Computed values

rev-vdW-DF2 predicts that an ordered monolayer of the sulfonic acid C18H38O3S (R-SO3H → RSO3* + ½ H2, R = octadecyl) on clean Co(0001) (1-molecule cell, 3.17 molecules/nm²) (remark: not checked against measurements) has a per-molecule reaction energy ΔEr (from the uncoated surface and gaseous reactant, ΔEr < 0 favorable) of -2.69 eV, a ΔE_rxn per unit area (vs uncoated surface + gas, negative if exothermic) of -8.5 eV/nm² and a work function of the bare surface of 5.22 eV.
DD-RSH-CAM gives substitutional Pt on the Ga site (PtGa) in GaInZnO4 [R3m, rhombohedral] an emission bandwidth at room temperature for electron capture by a center of charge +1 of 0.72 eV.
r2SCAN-D4//ωB97X-D3(BJ) gives the gas-phase proton-transfer reaction SiH2Cl2 + H2O2 → SiHCl2OOH + H2 an enthalpy change from reactants to products at 298 K of -95.2 kJ mol⁻¹.
detailed balance with unit sticking on rev-vdW-DF2 gives MoO2Br adsorbed on the Mo (110) facet (remark: this method missed its lab check on binding energies; some starts fell apart, so it may be short-lived) a desorption rate constant at 200 °C, log10(k/s⁻¹) of -40.3, a desorption rate constant at 300 °C, log10(k/s⁻¹) of -30.0 and a desorption rate constant at 400 °C, log10(k/s⁻¹) of -22.8.
harmonic transition-state theory on optB88-vdW//rev-vdW-DF2 gives the reaction iPr-dad* → CH3CH(CH3)NCHCNCH(CH3)CH3* + H* on Si-terminated NiSi2(111) (iPr-dad: 1,4-diisopropyl-1,4-diazabutadiene) (remark: the same calculation in rev-vdW-DF2 missed its lab check on barriers) a log10 of the forward rate constant in s⁻¹ at 200 °C of 0.8, a log10 of the forward rate constant in s⁻¹ at 300 °C of 2.9, a log10 of the forward rate constant in s⁻¹ at 400 °C of 4.4, a log10 of the reverse rate constant in s⁻¹ at 300 °C, per site at unit coverages of 7.0 and a log10 of the reactive sticking coefficient at 300 °C of 0.0.
r2SCAN+rVV10 gives the band of the N-C stretch of CH2 bonded to C and N (mixed with the N-C stretch of CH3 bonded to N; skeletal bend at Hf bonded to three N and O; one mode per cell) at the reacting site before the step O-H* + O-Hf(NEtMe)3* → (O)2Hf(NEtMe)2* + HNEtMe (earlier: Hf(NEtMe)4 binds at O-H and loses NEtMe as HNEtMe) on amorphous SiO2 with 4.1 OH/nm² (lateral cell size 1.5 nm²) (remark: not checked against measurements; one small patch, and a learned potential made the glass) a per-cell infrared absorption intensity for light polarized normal to the surface of 3.8 km/mol.
rev-vdW-DF2 gives solid Al(C3H9As)Cl3 (C3H9As has SMILES C[As](C)C) (molecular crystal, space group P21/m, Z = 2 in the primitive cell, hypothetical structure based on the Ga analogue) (remark: this method missed its lab check on differences between like compounds; melting and decomposition are ignored; this method overstates metal-organics' vapor pressures, on average over tenfold; this functional's sublimation energies depend on the pseudopotentials) a log10 of the 25 °C saturation vapor pressure in Pa of -1.8, a log10 of the 50 °C saturation vapor pressure in Pa of -0.4, a log10 of the 100 °C saturation vapor pressure in Pa of 1.8, a log10 of the 150 °C saturation vapor pressure in Pa of 3.4 and a sublimation temperature at 1 Torr vapor pressure of 383 K.
harmonic transition-state theory on rev-vdW-DF2 predicts that the reaction Mo(NH2)Cl* → MoCl* + NH2* on Mo/N-terminated β-Mo2N(001) (remark: this method missed its lab check on barriers) has a log10 of the reverse rate constant in s⁻¹ at 300 °C, per site at unit coverages of 8.9.
DD-RSH-CAM predicts that interstitial H in YAl3N4 [Cm] (an ordered alloy) (remark: a lower state may be missing; this method missed its lab check) has a most positive stable charge state of 1 e and a lower end of the stable charge-state range of -1 e.
r2SCAN+rVV10 gives Bi-substituted polar orthorhombic Hf0.5Zr0.5O2 with Bi on 12.5% of cation sites and 3.12% of the O sites vacant to compensate it (relaxed lattice parameters and positions (zero stress), one Hf14Zr14Bi4O62 SQS, no configurational averaging) a mass per unit volume of 8.377 g cm⁻³ and an effective polar vibrational mode frequency of 282 cm^-1.
DFT-HSE06 predicts that Nb migration by the vacancy mechanism in monoclinic HfO2 [P21/c] (path: the lowest for long-range travel along one line, on Hf's site, paired with a vacancy of Hf, charge -3) (remark: a rival form or path lies close; not checked against measurements) has a ΔVm (> 0 if the migration barrier rises under compression) of 5.4 Å3, a slope of migration energy vs. tensile biaxial strain in the (001) plane of 12 meV/% and a strain derivative of the migration barrier for uniaxial stress along [100] (tensile strain positive) of -76 meV/%.
DD-r2SCAN predicts that P diffusing interstitially in zinc-blende Si0.5Ge0.5 (an ordered alloy, path: the lowest for long-range travel, charge +1) (remark: not checked against measurements) has an activation barrier for hopping of 0.50 eV.
PBEsol (partly with r2SCAN force constants) + T-matrix and Boltzmann transport predicts that substitutional P on the Mg site (PMg) in rock-salt MgO (charge state +3, free-carrier scattering neglected) (remark: the same calculation in r2SCAN missed its lab check on dopants that give free carriers; the defect's scattering is probably a little low) has a critical defect concentration for a 10% drop in κL at room temperature of 3.2e+19 cm⁻³ and a critical defect concentration for a 50% drop in κL at room temperature of 6.2e+20 cm⁻³.
one-shot HSE06 on r2SCAN+rVV10 orbitals and geometries gives a freestanding Al2O3 thin film with (001) surfaces and 3 cation layers derived from the bulk θ structure (C2/m) (indexed with a = 11.8 Å, b = 2.9 Å, c = 5.6 Å, no adsorbates) (remark: not checked against measurements; the k-mesh can miss a band edge) an E_vac − E_VBM at the surface with the higher E_vac of 7.76 eV, an IE (lower-E_vac face) of 7.12 eV, an electron affinity χ on the side with the higher vacuum level of 3.82 eV, an electron affinity of the surface with the lower vacuum level of 3.18 eV and a theoretical E_gap (counting any surface states) of 3.94 eV.
DD-PBE0 on HSE06 geometries predicts that substitutional Fe on the Zr site (FeZr) in baddeleyite (ZrO2) (charge 0, spin 2, about C1 symmetry, nucleus: O with 1 Fe at 1.82 Å and 2 Zr at 2.15 to 2.20 Å, 1.82 Å from the atom with the most spin) (remark: the ground state is unsure) has an isotropic hyperfine interaction with the oxygen-17 nucleus of -5.93 MHz, a ¹⁷O anisotropic HFCC A_aniso (A∥ = A_iso + 2A_aniso) of 4.09 MHz, an oxygen-17 quadrupole coupling constant (QCC) of -5.58 MHz and a spin density integrated over the atom's Voronoi cell of 0.082 electrons.
DFT-PBEsol gives 4-atom Ag nucleus on a Ru(0001) substrate (lowest-energy structure found, unreacted with the surface) (remark: the same calculation in r2SCAN+rVV10 missed its lab check) a binding energy per atom relative to isolated adatoms (positive = bound) of 0.15 eV, an energy cost of splitting off one atom as an isolated adatom of 0.22 eV, a formation energy per atom with respect to bulk metal of -0.01 eV, a cluster binding energy per atom with respect to atoms in vacuum (> 0 if bound) of 3.10 eV and a splitting energy into 2-atom + 2-atom adsorbed clusters of 0.34 eV.
PBEsol + dilute-defect thermodynamics with r2SCAN vibrations gives Al on the Sc site (AlSc) in AlSc [Pm-3m, cubic] (remark: not checked against measurements) a lg cd at thermal equilibrium, 400 °C, stoichiometric material, cd per lattice site of -6.2, a log10 ceq (per lattice site) at 400 °C, Al-rich by 0.2 at.% of -2.7 and a log10 ceq (per lattice site) at 400 °C, Sc-rich by 0.2 at.% of -9.7.
scalar-relativistic Hartree-Fock predicts that an isolated pair of neutral Sn and Lu atoms (lowest electronic state found, relative to the separate atoms) (remark: not checked against measurements) has an interaction energy at a separation of 1.5 Å of 37.37 eV, an interaction energy at a separation of 1.6 Å of 25.63 eV, an interaction energy at a separation of 1.8 Å of 12.22 eV, an interaction energy at a separation of 2 Å of 5.849 eV, an interaction energy at a separation of 2.2 Å of 2.304 eV and an interaction energy at a separation of 2.4 Å of 0.071 eV.
optB88-vdW//rev-vdW-DF2 gives adsorbed CH2C(CH2)N on Ni/Si-terminated NiSi(111) (remark: the same calculation in rev-vdW-DF2 missed its lab check; the surface itself rearranges) a formation energy taking CH4(g), NH3(g) and H2(g) as reference states of 1.95 eV.
rev-vdW-DF2 predicts that the reaction cyclo[CH(SiCl3)CHCHCHCH]* → cyclo[CH(SiCl2)CHCHCHCH]* + Cl* on Ru/Si-terminated CsCl-type RuSi(110) (remark: not checked against measurements) has a ΔE of reaction with adsorbates at infinite separation of -0.78 eV.
DFT-r2SCAN gives an O atom (bonded to 4 In; 3.98 Å from the defect) at interstitial H (charge +1; as a hydroxyl; nearest metals In at 2.7 Å, In at 2.8 Å, In at 3.1 Å, In at 3.2 Å and In at 3.2 Å) in In2O3 in the amorphous phase (remark: not checked against measurements; a learned potential made the glass; includes a lasting rearrangement of the glass; without the cell's charged background, about 0.2 eV higher per unit of positive charge; with the core hole its sign may differ) an initial-state O 1s binding energy relative to the average for oxygen in the defect-free film of 0.63 eV and an initial-state contribution to the O 1s binding energy shift, referenced to the same atom with no defect present of -0.08 eV.
DFT-PBEsol gives an interstitial oxygen impurity at the 61.9° asymmetrical (1 -5 5)/(-7 -1 1) boundary (Σ = 17) in CoSi2 (fluorite structure) (77 sites prescreened with a machine-learned potential, this one at rank 41 from the most stable, 0.99 solute atoms per square nanometre) (remark: not checked against measurements; may depend on the cell's size) an impurity segregation energy measured from its most stable position in bulk CoSi2 (negative if trapped) of 0.12 eV.
DFT-PBEsol gives the Al adatom on Au-terminated fluorite AuAl2(100) (ideal cut, lowest-energy termination) (remark: not checked against measurements; its lowest form is 2 × Al vacancy plus 3 × Al adatom; this ideal face wouldn't be stable in equilibrium) an effective formation energy E_f,eff at T = 300 °C, referenced to the stoichiometric bulk of -1.26 eV.
optB88-vdW//r2SCAN+rVV10 predicts that the reaction [CHO2]* + Hf(NMe2)4 → NMe2* + [CHO2]Hf(NMe2)3 (Hf(NMe2)4 = tetrakis(dimethylamido)hafnium) at a full inhibitor layer of HCOOH (bound by HCOOH + NH2* → CHO2* + NH3; 4.3 per nm²), less one molecule per cell, on a-Si3N4 surface bearing 4.3 NH2 groups and 4.3 NH groups per nm² (lateral cell area: 1.16 nm²) (remark: not checked against measurements; its edge-sharing tetrahedra may be unusually reactive; one patch of a glass that a learned potential made; the slab has a lower form) has an adsorbed-product state energy with respect to the isolated reactants of -1.73 eV and a ΔEr for non-interacting reactants going to non-interacting products of -0.78 eV.
PBE0-D3(BJ) predicts that the gas-phase reaction CdEt → Cd + Et has a R(Cd-C_LG) in the reactant, LG = leaving group of 2.295 Å, a Wiberg-Mayer bond order to the leaving group (total) of 0.58, a k_rel (relaxed force constant) of the bond undergoing dissociation of 57 N/m, a q_Bader(LG), reactant (LG = leaving group) of -0.22 e and a bond snapping energy (electronic, unrelaxed fragments) of 54 kJ mol⁻¹.
rev-vdW-DF2 gives NH-covered Cu(111) (simulation cell of 0.9 nm² in the surface plane) (remark: at best metastable in rev-vdW-DF2) an adsorbate formation energy averaged over the layer, 15.5 nm⁻², with chemical potentials set by NH3(g) and H2(g) of 2.23 eV.
scalar-relativistic Hartree-Fock predicts that a two-atom system of uncharged Ca and Sc in free space (lowest-lying state found, measured from the free-atom dissociation limit) (remark: not checked against measurements) has an interaction energy at a separation of 1.8 Å of 7.395 eV, an interaction energy at a separation of 2 Å of 4.557 eV, an interaction energy at a separation of 2.2 Å of 2.966 eV, an interaction energy at a separation of 2.4 Å of 1.931 eV, an interaction energy at a separation of 2.6 Å of 1.237 eV and an interaction energy at a separation of 2.8 Å of 0.782 eV.
ωB97M-V//r2SCAN+rVV10 predicts that acetylacetone (enol) adsorbed on bare Ge(100), with buckled dimers (p(2×2)) (coverage 0.78 per nm², intact) (remark: the same calculation in r2SCAN+rVV10 missed its lab check) has an Ead (negative values indicate attraction to the surface) of -1.51 eV.
DFT-r2SCAN gives an ordered alloy with Ge on 1 of 8 Ga sites in GaAs [F-43m] (neutral Ga7GeAs8 cell of symmetry F-43m, in tension along [111], other stresses relaxed) a true stress at 1% elongation of 0.84 GPa, a true stress at 2.5% elongation of 2.28 GPa, a true stress at 5% elongation of 4.81 GPa, a true stress at 7.5% elongation of 7.11 GPa, a true stress at 10% elongation of 9.10 GPa and a true stress at 12.5% elongation of 10.6 GPa.
optB88-vdW//rev-vdW-DF2 gives the reaction BH2Cl* → BHCl* + H* on Ni(111) (remark: the same calculation in rev-vdW-DF2 missed its lab check) an intrinsic activation energy of the surface step, from the adsorbed reactant of 0.20 eV and an ETS relative to the gas-phase reactant of -1.56 eV.
r2SCAN+rVV10 predicts that gadolinium-doped wurtzite Al0.75Sc0.25N (8.33% of cation sites) (σ = 0, Al32Sc12Gd4N48 SQS (one configuration), homogeneous P reversal, wurtzite → h-BN-like → inverted wurtzite) (remark: 4f levels left out) has a volume per cation at the transition state of 22.62 Å3, a ratio of lattice constants c/a at the transition state of 1.269 and a theoretical E_gap (at the transition state) of 1.91 eV.
RPBE//r2SCAN+rVV10 gives the etch step Cl(g) → Cl (on the site's own Si), with the surface's Si-Si and Si-Si (the named bond) parted (the first reaction of Cl• near the Si-Si back bond of (*Si)2SiCl2; once the site has reacted with 1 Cl2) on Si(111) covered by 1 ML Cl (one per top Si atom) (lateral cell area of 1.15 nm²) (remark: not checked against measurements; an adsorbed atom starts beneath the surface; includes the strain of a crowded layer; without the halogen atom's spin-orbit coupling) an E_ads of the reactant prior to reaction (more negative = stronger binding) of -0.22 eV.